Calculated properties

H loss from cyclo[CH2CH2CH2CHCH]* to the surface, giving cyclo[CH2CH2CHCHCH]* + H*, on Hf/N-terminated HfN(100)
functional: harmonic transition-state theory on RPBE//rev-vdW-DF2
log10 of the forward rate coefficient in s⁻¹ at 200 °C: 4.6
log10 of the forward rate coefficient in s⁻¹ at 300 °C: 6.1
log10 of the forward rate coefficient in s⁻¹ at 400 °C: 7.1
log10(k_rev/s⁻¹) at 300 °C, per site at unit coverages: 4.2
log10 of the reactive sticking coefficient at 300 °C: -10.2

amorphous In-Ga-Zn oxide (In:Ga:Zn = 1:1:4), O atom (of those within 4 Å) whose 1s level changes most at an O vacancy holding one H (charge -1; with two electrons trapped on metals)
functional: r2SCAN ΔSCF
remark: not checked against measurements; a learned potential made the glass; without the cell's charged background, about 0.2 eV higher per unit of positive charge; most sites may ionize in a larger cell; some sites include a lasting rearrangement of the glass; most sites are probably less stable than at charge +1
site-averaged O 1s CLS (22 sites, site BE minus mean O BE in the defect-free film): -0.38 eV
O 1s core-level shift (CLS) from the mean O 1s BE of the defect-free film, minimum across 22 sites: -1.39 eV
maximum ΔEB(O 1s) over 22 sites, referenced to the mean for O in the defect-free film: 0.67 eV
O 1s ⟨ΔEb⟩ over the 3 sites with bonds to 1 In, 1 Ga and 2 Zn (zero at the mean O binding energy of the film without defects): -0.06 eV
O 1s core-level shift (CLS) from the mean O 1s binding energy of the defect-free film, averaged over the 4 sites with 1 In and 3 Zn nearest neighbours: -0.99 eV

short-circuited Ir(111)/Hf0.5Zr0.5O2(111)/Ir(111) capacitor with the film in the ferroelectric Pca2_1 phase, 6 cation planes thick, ordered alloy, fcc Ir strained to fit the film, abrupt single-domain model, polarization counted from cubic fluorite, with 1 O added for each outermost cation at its top interface, polarized away from the top interface, at the interface that the polarization points away from
functional: r2SCAN+rVV10
remark: not checked against measurements
d(outermost film cations–first electrode plane): 3.64 Å
first-layer buckling of the electrode: 0.12 Å
QTAIM charge per unit area on the closer half of the electrode: 6.99 e/nm²
average Bader charge of the film's outermost O atoms: -1.03 e
signed distance from the film's outermost cation plane to its outermost oxygen atom (outward positive): 2.48 Å

bare NiSi(010), in the setting Pnma, whose b is the shortest axis, C atom (bonded to 2 H, N and C; one of 4 alike) of intact adsorbed Hf(NEtMe)4, coverage 0.44 per nm²
functional: r2SCAN ΔSCF on r2SCAN+rVV10 geometries
remark: not checked against measurements; the thin slab distorts; the surface is metastable, as it has a lower form
initial-state part of the C 1s shift (relative to C bonded to 2 H, N and C in gaseous Hf(NEtMe)4, after adding the adsorbate-free surface's work function): 1.73 eV

SiO2 on 4H-SiC(0001) and (000-1) (model 3), C atom (bonded to 3 Si at 1.87 to 2.00 Å and 1 P at 1.90 Å; bonded to the added P; 1.3 Å into the 4H-SiC from the interface at the Si face (0001) of 4H-SiC) at a Si dangling bond (backed by three C) with P in place of the Si (charge 0; 0.5 Å into the 4H-SiC from the interface at the Si face (0001) of 4H-SiC) in a stack
functional: HSE06 ΔSCF
remark: atoms' shifts narrowly missed their lab check; one small model of the interface
ΔEB(C 1s) relative to the mean EB inside the 4H-SiC without the defect: 0.51 eV

short-circuited Mo(110)/Hf0.5Zr0.5O2(001)/Mo(110) capacitor with a polar Pca2_1 film, 8 cation planes thick, ordered alloy, bcc Mo strained to fit the film, abrupt single-domain model, polarization counted from cubic fluorite, polarized from bottom to top, with one added O atom in the bottom electrode, one per 79 Å², neutral cell
functional: PBEsol with a finer k-mesh on r2SCAN+rVV10 geometries
remark: not checked against measurements
formation energy of the inserted oxygen atom relative to O2 at 0 K, uncorrected: -1.88 eV

low-cristobalite SiO2(101) (single-silanol coverage: 4.9 nm⁻²), band of the N-H stretch of NH bonded to Mo and N (mixed with the symmetric N-H stretch of weakly hydrogen-bonded NH2 bonded to N; one mode per cell) at the reacting site after the step O-MoCl4* + N2H4 → O-MoCl3(NHNH2)* + HCl (earlier: MoCl5 binds at O-H and loses Cl as HCl), cell covering 1.6 square nanometres
functional: DFT (PBEsol)
remark: such values missed their lab check in r2SCAN+rVV10; the product may have lower forms
vibrational frequency in the harmonic approximation: 3324 1/cm

RhCl adsorbed on Rh(211) with an O precoverage of 15.0 nm⁻², 1.07 nm² of surface per periodic cell
functional: rev-vdW-DF2
remark: the surface itself rearranges; the layer rearranges into a higher form than its reference, and a lower one may exist; the search may have missed a lower arrangement of the layer
q_Bader(ads): 0.66 e
ΔWF on adsorption: 0.03 eV
highest-frequency harmonic mode of the adsorbate: 333 1/cm